Computed values

Ga₂PSb (Pmn2₁) by vdW-DF2 => modulus of rigidity (Hill average) 29.67 GPa, Hill Young's modulus E_H 72.37 GPa, Poisson's ratio ν_H in the Hill approximation 0.220, calculated Vickers hardness (empirical relation) 4.480 GPa, polycrystalline longitudinal elastic wave velocity v_l 4.316 km/s, polycrystalline shear wave velocity 2.587 km/s